Simulation summary

electron-induced dipolar dissociation of gaseous CH₂Br into H⁻ and CHBr⁺ | ωB97M-V//ωB97X-D3(BJ) (remark: not checked against measurements) | thermodynamic threshold energy at 0 K: 12.57 eV
CH₃CHCH₂(ads) on Ru(0001) | rev-vdW-DF2 (remark: this method missed its lab check on binding energies) | harmonic ΔG_ads at 200 °C, 10 Pa: -0.19 eV | harmonic ΔG_ads at 300 °C, 10 Pa: 0.08 eV | harmonic ΔG_ads at 400 °C, 10 Pa: 0.34 eV
adsorbed CCN on Si-terminated tetragonal MoSi₂(112) | r2SCAN+rVV10//rev-vdW-DF2 (remark: the same calculation in rev-vdW-DF2 missed its lab check) | formation energy w.r.t. CH₄(g) + NH₃(g) + H₂(g): 3.96 eV
Ir(acac)(cod) + SiH₄ → IrH(SiH₃)(acac)(cod) (oxidative addition, gas phase), acac: acetylacetonate, cod: 1,5-cyclooctadiene | transition-state theory with Eckart tunneling on ωB97M-V//ωB97X-D3(BJ) (remark: this method missed its lab check on rates; may be far slower at low pressure) | common logarithm of the limiting high-pressure reaction probability per collision at 100 °C: -8.3 | common logarithm of the limiting high-pressure reaction probability per collision at 200 °C: -7.5 | common logarithm of the limiting high-pressure reaction probability per collision at 300 °C: -7.0 | common logarithm of the limiting high-pressure reaction probability per collision at 400 °C: -6.6
gaseous Hf(OMe)3(PH3), name: trimethoxo(phosphine)hafnium | ωB97M-V//ωB97X-D3(BJ) (remark: not checked against measurements) | adiabatic ionization energy: 4.44 eV
initially pristine wurtzite ZnO(101̄0) with HF adsorbed at 1.5 nm⁻², 1.34 nm² slab cell | r2SCAN+rVV10 (remark: from a provisional projection) | mean H-O ICOHP for added H bonded to 1 O: -8.94 eV | mean hydrogen–oxygen bond order (ICOBI) for added hydrogen bound to 1 O: 0.68
Ge-alloyed polar Pca2₁ Hf₀.₅Zr₀.₅O₂ with Ge on 6.25% of cation sites, -1% biaxially strained (001) film, disorder represented by a single Hf₁₅Zr₁₅Ge₂O₆₄ SQS, concerted polarization flip via Pbcm as the oxygens pass between cations from one side of their plane to the other | LDA (remark: the same calculation in r2SCAN+rVV10 missed its lab check; real films switch at far lower fields) | intrinsic coercive field for forward switching, from the steepest slope of the energy path: 16.0 MV/cm | intrinsic coercive field for backward switching, from the steepest slope of the energy path: 16.3 MV/cm
half-monolayer (2×1) phase of O in triply coordinated sites on Mo(110), Si atom (in F3Si; bonded to 3 F, and to O of the surface) of reacted SiF4 (split into F3Si (on O) and F (on Mo)), surface coverage 0.89 nm⁻² | r2SCAN ΔSCF on r2SCAN+rVV10 geometries (remark: not checked against measurements; other products may be lower) | Si 2p3/2 chemical shift from silicon bonded to 4 F in the free SiF₄ molecule, vacuum-referenced by adding the adsorbate-free surface's work function: -2.68 eV | initial-state Si 2p3/2 binding energy shift (vs. Si bound to 4 F in gaseous SiF₄, work function of the adsorbate-free surface added): -0.14 eV | screening contribution to the Si 2p3/2 binding energy shift with respect to Si bound to 4 F in gaseous SiF₄, with the work function of the adsorbate-free surface added: -2.54 eV
a shorted capacitor of wurtzite AlN (0001) between Al-ended NiAl(001) electrodes, 8 cation planes thick, CsCl-type NiAl strained to fit the film, abrupt single-domain model | PBEsol on r2SCAN+rVV10 geometries (remark: the same calculation in HSE06 missed its lab check; the electrode is strained by up to 6.0%) | n-type Schottky barrier with polarisation pointing away from the interface: 1.45 eV | electron Schottky barrier height with polarization pointing toward the interface: 2.31 eV | Schottky barrier for holes ΦBp (P away from the contact): 2.80 eV | Schottky barrier for holes ΦBp (P toward the contact): 1.94 eV
amorphous Al₂O₃ with 7.2×10¹⁴ OH/cm², reaction O-[C4H12NSi]* + WCl5 → O-WCl4* + [C4H12NSi]Cl at a full inhibitor layer of bis(dimethylamino)dimethylsilane (bound by SiMe2(NMe2)2 + H* → SiC4H12N* + C2H7N; 1.8 per nm²), in-plane cell area 1.11 nm² | HSE06-D3(BJ)//r2SCAN+rVV10 (remark: not checked against measurements; one patch of a glass that a learned potential made; the slab has a lower form) | final-state energy with products adsorbed, relative to reactants at infinite separation: -1.52 eV | ΔE_rxn (separated reactants → separated products): -0.91 eV
inner-sphere complexation of [MoF(H₂O)₅]²⁺ with F⁻ in water to give [MoF₂(H₂O)₄]⁺ and H₂O | LC-ωPBE-D3(BJ)/SMD//B3LYP-D4 with no outer waters (remark: the same calculation in ωB97M-V/SMD missed its lab check; the method's mean absolute error on like measurements is 8.8 log units) | log10 K_assoc at T = 25 °C: 18.2
the intrinsic stacking fault on (111) in a random fcc Ag0.75Cu0.25 alloy, without segregation | r2SCAN (remark: this method missed its lab check) | fault energy γ: 19.8 mJ/m²
Ta on W's site in free-standing monolayer 2H-WS2 | rev-vdW-DF2 | ground-state charge for electron chemical potential at midgap: -1 e
amorphous InGaZnO4, O atom (of a hydroxyl; neighbours Ga at 1.91 Å (which has 4 O), In at 2.21 Å (6 O); H at 0.974 Å; 0.97 Å from the defect) at interstitial H (charge -1; as a hydroxyl; nearest metals Ga at 2.5 Å, Ga at 2.7 Å, In at 2.7 Å, Zn at 2.7 Å and Ga at 2.8 Å) | r2SCAN ΔSCF (remark: a learned potential made the glass; it may ionize in a larger cell; metals trap two of the electrons, and in HSE06 such forms are almost never as stable as charge +1; includes a lasting rearrangement of the glass; without the cell's charged background, about 0.2 eV higher per unit of positive charge) | O 1s XPS binding energy shift vs. the mean over O atoms in the defect-free film: 1.61 eV
BeSe (beryllium selenide) in F4̄3m, shifted antiphase boundary (APB) on the (110) plane, after a lateral shift from the ideal structure | HSE06 on r2SCAN geometries (remark: not checked against measurements) | planar fault energy: 641 mJ/m²
AlB2-type magnesium diboride | RPBE + Boltzmann transport (remark: the same calculation in r2SCAN missed its lab check) | a-axis phonon-limited resistivity at 373 K: 10.5 uOhm cm | phonon-limited electrical resistivity along c at 373 K: 9.79 uOhm cm | direction-averaged phonon-limited resistivity at 373 K: 10.3 uOhm cm
a shorted capacitor of wurtzite GaN (0001) between Ag(111) electrodes, 8 cation planes thick, fcc Ag strained to fit the film, abrupt single-domain model | r2SCAN+rVV10 (remark: this method missed its lab check; includes any change in the interface's bonding) | change in electron barrier height on polarisation reversal (pointing away from the electrode minus towards it): 0.87 eV | n-type SBH difference between polarization states (away from minus toward the electrode, scaled to large film thickness): 0.90 eV | λ_eff of the electrode/film interface: 0.030 Å
Rb₂Au₃Tl in Pmma, crystal structure from r²SCAN, cell edges a, b, c in order of increasing length | LAK | ballistic conductance per unit area across the (001) plane: 0.0509 ×10¹⁵ S/m² | ballistic conductance per unit area across the (100) plane: 0.0861 ×10¹⁵ S/m² | ballistic conductance per unit area across the (010) plane: 0.0474 ×10¹⁵ S/m² | ballistic conductance per unit area across the (110) plane: 0.0769 ×10¹⁵ S/m² | ballistic conductance per unit area across the (101) plane: 0.0791 ×10¹⁵ S/m² | ballistic conductance per unit area across the (011) plane: 0.0481 ×10¹⁵ S/m²
polar orthorhombic (Pca21) ZrO₂ with Y on 6.25% of the cation sites and compensating vacancies on 1.56% of the O sites, (001)-oriented film at +1% biaxial strain, single Zr₃₀Y₂O₆₃ special quasirandom structure | r2SCAN+rVV10 | average AIM (Bader) charge of Y: 2.24 e | average AIM (Bader) charge of Zr: 2.69 e | average AIM (Bader) charge of O: -1.35 e
8-formula-unit SrHfO₃ perovskite supercell with 1 Al substituted for Hf and 1 F for O, most stable configuration found, fully relaxed, P1 symmetry, pseudocubic a ≤ b ≤ c | PBEsol on r2SCAN+rVV10 geometries (remark: this method missed its lab check) | clamped-ion permittivity ε∞,a: 4.31 | ε^∞_bb: 4.31 | optical dielectric constant along the c axis: 4.27
W(110) (clean surface), reaction SiMe3(NHSiMe3) → hmds* + H* (by N-H scission; SiMe3(NHSiMe3) = hexamethyldisilazane), 1.13 nm² supercell, gas pressure 10 Pa | transition-state theory on rev-vdW-DF2//r2SCAN+rVV10 (remark: this method missed its lab check on sticking probabilities; assumes that the H is carried off; with estimated vibrations) | log10 of the net turnover frequency in s⁻¹ at 150 °C, neglecting competing reactions: -0.8 | log10 of the net turnover frequency in s⁻¹ at 250 °C, neglecting competing reactions: -1.2 | log10 of the net turnover frequency in s⁻¹ at 350 °C, neglecting competing reactions: -1.5 | log10 of the net turnover frequency in s⁻¹ at 450 °C, neglecting competing reactions: -1.7
GaN (gallium mononitride), interstitial H complexed with the N self-interstitial (Hᵢ–Nᵢ), charge +1, spin 1/2, about C1 symmetry, nucleus: N with 1 H at 1.03 Å, 1 N at 1.34 Å and 2 Ga at 1.97 to 1.99 Å, part of the defect, 1.34 Å from the atom with the most spin | HSE06 | l = 1 component of the spin population in the atom's PAW sphere: 0.121 electrons
polar orthorhombic (Pca21) Hf₀.₅Zr₀.₅O₂ with Ca on 3.12% of the cation sites and compensating vacancies on 1.56% of the O sites, εxx = εyy = +3% referred to the polar phase's (111) plane, this phase's own lowest-energy orientation, one SQS realization, Zr₁₆Hf₁₅CaO₆₃ | r2SCAN+rVV10 | volume per cation site: 34.75 Å³ | average in-plane stress (positive = tensile, negative = compressive): 8.5 GPa
electron-induced dipolar dissociation of gaseous NbO₂Br into Br⁻ and NbO₂⁺ | PBE0-D3(BJ)//ωB97X-D3(BJ) (remark: not checked against measurements) | thermodynamic threshold energy at 0 K: 8.68 eV
α-cristobalite SiO2(101) with 4.9 single silanols per nm², etch step (*O)3Ti(OH) + HCl(g) → (*O)3TiCl + H2O(g) (HCl replacing OH; Ti in place of the reacting Si atom), 1.63 nm² cell | rev-vdW-DF2//r2SCAN+rVV10 (remark: r2SCAN+rVV10 missed its lab check on barriers; a higher saddle may lie on the way; the saddle covers only a later part of the step) | energy barrier measured from the path's initial state: 0.26 eV | ΔETS vs. isolated reactants: -0.54 eV | overall activation barrier including desorption (largest uphill energy difference from any state to a later one): 0.58 eV
an isolated pair of neutral Li and Nb atoms, lowest electronic state found | scalar-relativistic r2SCAN | energy difference ΔE between the second-lowest and lowest electronic configurations found at a separation of 1.5 Å: 0.52 eV | energy difference ΔE between the second-lowest and lowest electronic configurations found at a separation of 1.6 Å: 0.72 eV | energy difference ΔE between the second-lowest and lowest electronic configurations found at a separation of 1.8 Å: 0.63 eV | energy difference ΔE between the second-lowest and lowest electronic configurations found at a separation of 2 Å: 0.48 eV | energy difference ΔE between the second-lowest and lowest electronic configurations found at a separation of 2.2 Å: 0.32 eV
amorphous In-Ga-Zn oxide (In:Ga:Zn = 1:1:2), O atom (bonded to 1 In and 3 Zn; 2.69 Å from the defect) at an O vacancy holding two H (charge 0; as two H on metals; the missing O was bonded to 1 In and 3 Zn; nearest metals Zn at 1.8 Å, In at 2.1 Å, Zn at 2.1 Å, Zn at 2.6 Å and Zn at 3.5 Å) | HSE06 on r2SCAN geometries (remark: such values missed their lab check; a learned potential made the glass) | ¹⁷O NMR quadrupolar coupling parameter C_Q: -1.53 MHz
Σ85 (920)[001] symmetric tilt grain boundary in fcc Rh | PBEsol (remark: not checked against measurements) | work of separation into two free surfaces: 4.18 J m⁻²
tetragonal germanium(IV) oxide, O-site F complexed with the Ge vacancy (FO–VGe), charge state -3 | r2SCAN | Bader charge of one O atom 3.0 Å from the defect center: -1.27 e | Bader charge of one Ge atom 3.2 Å from the defect center: 2.55 e | O Bader charge (mean of 3 atoms, 3.5 Å from defect centre): -1.30 e | Bader charge of one Ge atom 3.5 Å from the defect center: 2.58 e | Bader charge of one Ge atom 4.3 Å from the defect center: 2.57 e
reaction TiCpCl2* → TiCl2* + (Cp)* on Al-terminated γ-TiAl(110) | r2SCAN+rVV10//rev-vdW-DF2 (remark: this method puts whole depositions too far uphill; the energy of spin polarization is rev-vdW-DF2's; the slab's lower magnetic state isn't used) | energy of reaction with all species adsorbed separately: 0.96 eV
monoclinic ZrO₂(1̄11), hydroxylated (4.5 bridging OH per nm²), reaction C4H12NSi* + H2O → C4H13NOSi + H* at a full inhibitor layer of bis(dimethylamino)dimethylsilane (bound by SiMe2(NMe2)2 + H* → SiC4H12N* + C2H7N; 2.3 per nm²), 1.33 nm² supercell, gas pressure 10 Pa | transition-state theory on r2SCAN+rVV10 (remark: this method missed its lab check on layers' densities and losses; a higher saddle may lie on the way; with estimated vibrations) | log10 of the net turnover frequency in s⁻¹ at 150 °C, neglecting competing reactions: -5.4 | log10 of the net turnover frequency in s⁻¹ at 250 °C, neglecting competing reactions: -4.0 | log10 of the net turnover frequency in s⁻¹ at 350 °C, neglecting competing reactions: -3.3 | log10 of the net turnover frequency in s⁻¹ at 450 °C, neglecting competing reactions: -2.8
gaseous MoH(CO)3⁺, singlet, cation of: tricarbonylhydridomolybdenum | ωB97M-V//ωB97X-D3(BJ) | singlet–triplet electronic energy gap (ET − ES): 0.27 eV